1. CaAl2Te4 (Cccm): r2SCAN+rVV10 hole effective mass along the b axis 0.35 m0, effective mass of holes in the c direction 0.68 m0, effective hole mass parallel to a 0.87 m0
2. monoclinic CeSe2Br2 (C2/m, no. 12): r2SCAN+rVV10 effective hole mass mh parallel to [101] 1.1 m0, effective hole mass mh parallel to [10−1] 15 m0
3. monoclinic FrVOCl4 (C2, no. 5): r2SCAN+U+rVV10 hole effective mass at 4 degrees from the crystallographic c direction 1.6 m0, effective mass of holes at 4° to the bc-plane normal 5.3 m0, hole effective mass along the b axis 22 m0
4. monoclinic C6H6F4N4O8 (P21/c, no. 14): r2SCAN+rVV10 effective hole mass parallel to a 7.6 m0